DFT results

tetragonal AgCu8 in #139 | MVS | density of states within about 0.2 eV of the Fermi energy 0.282 states/eV per atom
triclinic NaSnBr3 in #1 | rev-vdW-DF2 | mass density 3.998 g/cm3 | average nearest-neighbour interatomic distance 2.864 Å | a 8.568 Å | b 8.574 Å | unit cell dimension c 10.26 Å